DFT results

Stillinger-Weber (force field) predicts that triclinic Hg2Zn3Se2STe2 (P1) (P1 atomic arrangement with 54% mixed pairs) has an energy measured from that of the Cm ordering with an unlike-pair fraction of 46% of 0.116 meV per atom.